Calculated properties

## 3R beta-In₂Se₃, carriers: both
HSE06 hybrid DFT results
m_e* (HSE06, lightest direction): 0.16 m0
largest principal electron effective mass (HSE06): 0.23 m0
assured DOS mass m_d* for electrons from HSE06: 0.45 m0
HSE06 conduction-band complexity factor: 3.3
assured n-type complexity factor calculated with the HSE06 hybrid functional: 3.3
smallest HSE06-calculated vertical energy difference between the electron band and the next band near the CB edge: 2.96 eV

## InAl2F9 (P321)
HSE06 hybrid DFT results
computed energy gap: 7.8 eV